formula	space group	case	theory	remark	result
ordered Ba0.5Sr0.5CuO2	Amm2	-	revTPSS	-	density of states within about 0.2 eV of the Fermi level 0.178 states/eV per atom
In2AlP2Sb	I-4m2	+1.5% biaxial strain in the (001) plane	r2SCAN	-	volume 26.9 Å³ per atom
Ba2VRuO6	P4/mmm	-	PBEsol	doubtful	net moment 0.14 μB per atom
Ga4Al2P3As3	Cm	+1% uniaxial strain along [010]	PBEsol	-	hole mass (harmonic mean over directions) 0.204 m_e
BaPbO2S	P4/mmm	at 1.5 GPa	revTPSS	doubtful	density of states within about 0.2 eV of the Fermi level 0.239 states/eV per atom
ordered Cd0.5Hg0.25Zn0.25Te	P3m1	P3m1 order with 10% unlike pairs	PBEsol	-	energy relative to the P3m1 order with 20% unlike pairs -0.298 meV/atom
TiGe2S2O4	P1	on the lattice of SnGe2S2O4	r2SCAN	-	calculated band gap 2.52 eV
NaSbTe2	P3m1	-	PBE	-	mean electron mass 0.16 electron masses